We ran r²SCAN+rVV10 on (Zn, Sn)-codoped GaN in the rocksalt structure (16.7% and 16.7% of cation sites, respectively) (cell and ions relaxed to zero stress, single Ga₃₂Zn₈Sn₈N₄₈ SQS cell) and found that its mean Bader charge of Ga is 1.73 e, its mean Bader charge of Sn is 2.22 e, its mean Bader charge of Zn is 1.20 e and its mean Bader charge of N is -1.73 e.

When Ga:Hf₀.₅Zr₀.₅O₂ in the antipolar Pbca phase, 12.5 cation% Ga, with compensating V_O on 3.12% of O sites (on a (111) polar-phase template at -2% epitaxial strain, in its own energetically favored orientation, one Hf₁₄Zr₁₄Ga₄O₆₂ quasirandom configuration) is calculated with r²SCAN+rVV10, the mean Bader charge of Ga is 2.02 e, the mean Bader charge of Hf is 2.71 e, the mean Bader charge of Zr is 2.68 e and the mean Bader charge of O is -1.35 e.

When Li-Ta co-doped h-BN-like GaN (8.33% Li, 8.33% Ta of cation sites), constrained to be planar (cell and ions relaxed to zero stress, single Ga₄₀Li₄Ta₄N₄₈ SQS cell) is calculated with r²SCAN+rVV10, the mean Bader charge of Ga is 1.69 e, the mean Bader charge of Li is 0.88 e, the mean Bader charge of Ta is 2.56 e and the mean Bader charge of N is -1.70 e.

When Zn-Si co-doped h-BN-like GaN (16.7% Zn, 16.7% Si of cation sites), constrained to be planar (+2% biaxial strain relative to the wurtzite phase's (0001) plane, one Ga₃₂Zn₈Si₈N₄₈ SQS cell) is calculated with r²SCAN+rVV10, the mean Bader charge of Ga is 1.70 e, the mean Bader charge of Zn is 1.14 e, the mean Bader charge of Si is 3.13 e and the mean Bader charge of N is -1.84 e.

When GaN (wurtzite), Zn content 37.5% and Mo content 12.5% of cation sites (cell and ions relaxed to zero stress, single Ga₂₄Zn₁₈Mo₆N₄₈ SQS cell) is calculated with r²SCAN+rVV10, the mean Bader charge of Ga is 1.66 e, the mean Bader charge of Zn is 1.13 e, the mean Bader charge of Mo is 2.19 e and the mean Bader charge of N is -1.53 e.

We ran r²SCAN+rVV10 on layered hexagonal (held flat) GaN with Zn on 16.7% of the cation sites and Hf on 16.7% of the cation sites (clamped to the wurtzite phase's (0001) plane at +2% biaxial strain, one quasi-random Ga32Zn8Hf8N48 cell) and found that its mean Bader charge of Ga is 1.69 e, its mean Bader charge of Zn is 1.12 e, its mean Bader charge of Hf is 2.36 e and its mean Bader charge of N is -1.70 e.

When rock salt GaN with Li on 4.17% of the cation sites and P on 4.17% of the cation sites (stress-free, one quasi-random Ga44Li2P2N48 cell) is calculated with r²SCAN+rVV10, the mean Bader charge of Ga is 1.75 e, the mean Bader charge of P is 3.22 e, the mean Bader charge of Li is 0.89 e and the mean Bader charge of N is -1.77 e.

When layered hexagonal (held flat) GaN with Zn on 16.7% of the cation sites and Ti on 16.7% of the cation sites (clamped to the wurtzite phase's (0001) plane at -2% biaxial strain, one quasi-random Ga32Zn8Ti8N48 cell) is calculated with r²SCAN+rVV10, the mean Bader charge of Ga is 1.68 e, the mean Bader charge of Zn is 1.11 e, the mean Bader charge of Ti is 2.04 e and the mean Bader charge of N is -1.64 e.

When t-phase ZrO₂ (P42/nmc) with 12.5% Ga (cation-site basis) and 3.12% compensating O vacancies (O-site basis) (on a (111) polar-phase template at 0% epitaxial strain, in its own energetically favored orientation, one Zr₂₈Ga₄O₆₂ quasirandom configuration) is calculated with r²SCAN+rVV10 (remark: the tetragonal cell is distorted, and is tetragonal only on average), the mean Bader charge of Ga is 1.97 e, the mean Bader charge of Zr is 2.69 e and the mean Bader charge of O is -1.34 e.